First-principles data

At the r2SCAN+rVV10 and r2SCAN level, NH3 (space group P213) shows a hole effective mass including the polaron correction of 18 m0. At the r2SCAN with spin–orbit coupling level, tetragonal Mn2 Pd9 Te1 (space group P4/mmm) shows a magnetic anisotropy constant K of 0.71 MJ/m³, an anisotropy energy E_ani of 0.41 meV per magnetic atom, an anisotropy field of 2.7 T, a magnetic hardness parameter κ of 1.46 and a theoretical (BH)_max of 83 kJ/m³. According to DFT (r2SCAN), Y2IrPt3Al4 (space group P-4m2) has an electric field gradient Vzz at Ir of 7.91 ×10²¹ V/m², a quadrupole asymmetry parameter for iridium of 0.00, a size of the Ir NMR quadrupolar coupling CQ of 156 MHz and a frequency of the uppermost Ir NQR line of 78.0 MHz. According to r2SCAN+rVV10, orthorhombic ordered MgTe₀.₇₅S₀.₂₅ (space group Pmm2) has a root-mean-square displacement of Mg along one axis at 0 K of 0.063 Å, a root-mean-square displacement of Te along one axis at 0 K of 0.044 Å and a root-mean-square displacement of S along one axis at 0 K of 0.056 Å. According to DFT (r2SCAN), tetragonal La5 Sn1 Zn2 (space group I4/mcm) has an electric field gradient Vzz at Zn of 2.75 ×10²¹ V/m², a quadrupole asymmetry parameter for zinc of 0.56, a size of the Zn NMR quadrupolar coupling CQ of 8.10 MHz, a frequency of the uppermost Zn NQR line of 2.30 MHz, an electric field gradient Vzz at Sn of -12.3 ×10²¹ V/m² and a quadrupole asymmetry parameter for tin of 0.00. At the HSE06 with spin–orbit coupling level, holes in tetragonal O19 Sc2 Zr8 (space group P-4m2) (remark: The holes are so heavy that they may hop rather than move in bands, which the calculation assumes) shows a Seebeck coefficient at room temperature and a carrier concentration of 1e+18 cm⁻³ of 669 μV/K, a Seebeck coefficient at room temperature and a carrier concentration of 1e+19 cm⁻³ of 471 μV/K, a Seebeck coefficient at room temperature and a carrier concentration of 1e+20 cm⁻³ of 274 μV/K and a Seebeck coefficient at room temperature and a carrier concentration of 1e+21 cm⁻³ of 97 μV/K. According to DFT (r2SCAN), rhombohedral B1 Be2 F1 O3 (space group R-3c) (at 300 kelvin) has a 50% thermal conductivity accumulation frequency at 100 nm grain size of 205 cm-1 and a 90% thermal conductivity accumulation frequency at 100 nm grain size of 557 cm-1. According to r2SCAN with spin–orbit coupling, rhombohedral Co3 Cr1 Ta2 (space group R-3m) has a Ta orbital moment for magnetization along the a axis of -0.023 μB. According to r2SCAN+rVV10, tetragonal As1 Ba1 Sc1 (space group P4/nmm) has a lowest plasmon energy ħω_pl of 8.57 eV. At the DFT (r2SCAN) level, hexagonal Al6 Pt1 Si2 (space group P-62m) shows an electric field gradient Vzz at Pt of 7.78 ×10²¹ V/m² and a quadrupole asymmetry parameter for platinum of 0.00. According to r2SCAN+rVV10 with HSE06 band edges, a tetragonal SrGa₄(101) contact on rhombohedral GeSb₂Te₄(0001) (remark: this method failed a lab check: a barrier's change between two metals on one substrate) has a φBn of 0.00 eV and a φBp of 0.13 eV. According to DFT (r2SCAN), the 193Ir Mössbauer spectrum of tetragonal Al2 Fe2 Ir2 Ta1 Ti1 (space group P-4m2) has an Ir quadrupole splitting of 0.28 mm/s, an electric field gradient Vzz at Ir of 1.63 ×10²¹ V/m² and a quadrupole asymmetry parameter for iridium of 0.82.